First-principles data

At the VASP (PBE) and PyCCE level, NV⁻ in diamond with cap Ge and back Ge at (+2, +2, −2)% strain, 0.57% ¹³C shows a mean number of nuclear memory spins per centre of 0.178, a Ramsey coherence time T_2* of 4.26 µs and a T_2 of 1.70 ms.